DFT results

tetragonal thallium gallium telluride (I4/mcm) | r2SCAN+rVV10 | formation energy 0.0 eV/atom
C11b NbSi2 (I4/mmm), (110) surface | r²SCAN | work function 3.9 eV; vs experimental value: NbSi2 (P6222): work function = 4.34 eV
hexagonal TmFe4B (thulium iron boride) (P6/mmm) | r²SCAN | density 8.70 g/cm³ | energy above competing phases 15 meV/atom | states at Fermi level 0.37 per eV per atom
hexagonal Nb-Sn compound NbSn (P6_3/mmc) | r²SCAN | net magnetic moment 0.0 μB/atom